DFT results

Crystal  Space group  System  Method  Remark  Mean outward NN displacement Δr around the defect [angstrom]  Largest host-atom relaxation distance [angstrom]
Hf3ZrO8  Amm2  neutral Zr-on-Hf antisite (site 2 of 2), 24-atom cell  DFT (PBE)  -  0.018  0.019
SnVO$_{4}$  Cmmm  Va$_{O}^{0}$ (next to 1 Sn and 2 V), 24-atom simulation cell  DFT (PBEsol)  -  0.295  0.382
HfTaSe4  P-3m1  neutral Hf vacancy, 24-atom cell  r2SCAN+D3(BJ)  -  0.002  0.024
Ge2Si3O10  C2  neutral Si vacancy (site 1 of 2), 30-atom cell  DFT (PBE)  -  -0.310  0.917
ordered LiCl$_{0.5}$Br$_{0.5}$  R$\bar{3}$m  Cl$_{Br}^{0}$, 28-atom simulation cell  DFT (PBE)  -  -0.107  0.108
InCdScO$_{4}$  R3m  Sc$_{Cd}^{0}$, 49-atom simulation cell  DFT (r2SCAN)  -  -0.169  0.239
Cd$_{4}$CsAs$_{3}$  R$\bar{3}$m  Va$_{Cd}^{0}$ (4-fold site), 32-atom simulation cell  DFT (r2SCAN)  -  0.032  0.349
Al$_{2}$GaInO$_{6}$  R3  In$_{Al}^{0}$ (site 2 of 2), 40-atom simulation cell  DFT (r2SCAN)  -  0.167  0.232
CrTiS4  Cmmm  neutral Ti vacancy, 24-atom cell  DFT (PBE)  -  0.048  0.220
TaHfN$_{2}$  Amm2  Va$_{N}^{0}$ (site 1 of 2), 36-atom simulation cell  DFT (PBEsol)  -  -0.002  0.048
LT-PtTiGe  -  Ge$_{Pt}^{0}$, 24-atom simulation cell  DFT (PBE)  -  0.046  0.048
beta-Ge3N4  P63/m  neutral Ge vacancy, 28-atom cell  DFT (PBE)  -  0.015  0.375
ZnLi$_{6}$Cl$_{8}$  Fm$\bar{3}$m  Va$_{Cl}^{0}$ (6-fold site), 30-atom simulation cell  DFT (PBEsol)  -  -0.016  0.020
TiBa$_{2}$O$_{4}$  I4/mmm  Va$_{Ti}^{0}$, 35-atom simulation cell  DFT (PBEsol)  -  0.245  0.425
AlInCu$_{2}$O$_{4}$  C2/m  Va$_{In}^{0}$, -0.5% biaxial epitaxial strain on (001) (ordered-phase indexing), 32-atom simulation cell  DFT (PBEsol)  -  0.130  0.243
NbHf$_{2}$TiO$_{8}$  Pmmm  Ti$_{Hf}^{0}$ (site 1 of 2), 36-atom simulation cell  DFT (LDA)  -  -0.087  0.160
orthorhombic ordered CdS$_{0.125}$Se$_{0.125}$Te$_{0.75}$  Pmm2  $\mathrm{Vac_{Cd}}^{0}$ defect (next to 2 Se and 2 Te), 32-atom cell  DFT (PBE)  -  -0.211  0.304
TaW3Se8  P-6m2  neutral Se vacancy (site 2 of 4), 36-atom cell  PBE+D3(BJ)  -  -0.072  0.081
ordered In$_{0.5}$Ga$_{0.5}$S  P$\bar{6}$m2  Va$_{Ga}^{0}$, 32-atom simulation cell  PBE+D3(BJ)  -  0.106  1.021
MoNbHf$_{2}$N$_{4}$  P$\bar{6}$m2  Va$_{N}^{0}$ (next to 3 Hf and 3 Nb), 32-atom simulation cell  DFT (PBEsol)  -  0.004  0.044
Si$_{6}$C$_{5}$Ge  P1  Va$_{C}^{0}$ (site 1 of 5), 24-atom simulation cell  DFT (PBEsol)  -  -0.177  0.808
MgCuO3  R-3  neutral O vacancy, 40-atom cell  DFT (r2SCAN)  -  0.081  0.274
rocksalt AgCl  -  Va$_{Ag}^{0}$, 32-atom simulation cell  DFT (PBE)  -  0.118  0.118
SnGeO4  P21/c  neutral Ge-on-Sn antisite, 24-atom cell  DFT (PBE)  -  -0.101  0.114
Ge2As2Te5  P-3m1  neutral Te-on-Ge antisite, 36-atom cell  rVV10  -  0.117  0.127
Pt$_{3}$SeS$_{5}$  P3m1  S$_{Se}^{0}$, 36-atom simulation cell  PBE+D3(BJ)  -  -0.033  0.081
Sn$_{2}$Si$_{6}$C$_{7}$Ge  P3m1  Va$_{C}^{0}$ (site 7 of 7), 48-atom simulation cell  DFT (PBEsol)  -  -0.065  0.392
CoMnNa$_{2}$As$_{2}$  P$\bar{4}$m2  Va$_{Co}^{0}$, 24-atom simulation cell  DFT (PBE)  doubtful  0.034  0.075
WMoN2  Pmm2  neutral Mo-on-W antisite, 32-atom cell  DFT (PBE)  -  0.035  0.051
Na3Li3CdBr8  C2/m  neutral Li vacancy (site 2 of 2), 30-atom cell  DFT (PBEsol)  -  0.187  0.243
ordered Si$_{0.5}$Ge$_{0.5}$  R3m  Va$_{Ge}^{0}$ (site 1 of 4), 32-atom simulation cell  DFT (PBEsol)  -  -0.269  0.416
Ti2CN  R-3m  neutral N-on-C antisite, under +1.5% of biaxial strain in the (0001) plane ({111} on the underlying cubic axes), 28-atom cell  DFT (LDA)  -  0.005  0.009